First-principles data

| Formula | Theory | Remark | Energy at the step's foot relative to the terrace [eV] |
|---|---|---|---|
| a single Cu adatom at a close-packed step, with Mn in every second site of its edge, of Cu(100) | r²SCAN+rVV10 | the added element's arrangement is assumed | -0.510 |
| a single Ir adatom at an A step (with a square microfacet), with Mn in every second site of its edge, of Ir(111) | r²SCAN+rVV10 | the adatom is metastable, as it's lower once it enters or rearranges the surface; the added element's arrangement is assumed | -1.508 |
| single Rh adatom at an In-substituted A-type step of Rh(111), with every second edge atom replaced by In | r²SCAN+rVV10 | the slab's magnetism may be an artefact; the added element's arrangement is assumed | -1.173 |
| stepped Mo(110) with a single Mo adatom and a close-packed step having Ag at every second edge position | PBEsol | the adatom is metastable, as it's lower once it enters or rearranges the surface; the added element's arrangement is assumed | -0.715 |
| homoepitaxial Ru adatom at the A step of Ru(0001) (square microfacet, Sb in every third edge site) | r²SCAN+rVV10 | the adatom is metastable, as it's lower once it enters or rearranges the surface; functionals disagree on its spin; the slab's magnetism may be an artefact; the added element's arrangement is assumed | -1.289 |
| Cu monomer at a close-packed step on Al(100) | r²SCAN+rVV10 | - | -0.189 |
| lone Co adatom at a B-type step edge on the Co(0001) surface | RPBE | - | -0.540 |